DFT results

With r2SCAN, we obtain for tetragonal Ir4Ge5 in P-4c2 a gap slope with pressure of 2.5 meV/GPa, a calculated gap slope with log volume of -0.48 eV, a calculated least direct gap slope with log volume of -0.12 eV and a hydrostatic bulk modulus of 192 GPa.

Calculations on tetragonal AlGaCuO4 in P4_122 with r2SCAN yield a gap slope with pressure of -7.5 meV/GPa, a calculated gap slope with log volume of 1.54 eV, a calculated least direct gap slope with log volume of 1.43 eV, a log moment slope with log volume of 0.08 and a hydrostatic bulk modulus of 204 GPa.